Calculated properties

Q: What does PBEsol give for orthorhombic Ti2V4TaNbSi8 [Amm2] (under uniaxial strain of -1.6% in the [100] direction)?
A: The atomic volume is 14.0 Å³ per atom.

Task: estimate the PBEsol result for orthorhombic Si3C2Ge [Imm2] (-1.5% (001) biaxial strain).
Answer: near-Fermi-level density of states (DOS, window half-width ≈ 0.2 eV) 0.132 states/eV per atom, ΔE vs. the undeformed cell 5.410 meV atom⁻¹ and mean biaxial stress (tension positive) -4.456 GPa